{"formula": "SiH3SiHSiH3/WSi2(112) adsorption system (tetragonal phase, Si-terminated, 14.5 Si/nm² preadsorbed)", "case": "in-plane cell area 1.24 nm²", "xc": "rev-vdW-DF2", "remark": "an adsorbed state may be short-lived; the search may have missed a lower arrangement of the layer", "shortest bond from adsorbate Si to surface Si [Å]": 2.35, "longest Si-H bond length within the adsorbate [Å]": 1.50, "longest Si-Si bond length within the adsorbate [Å]": 2.36}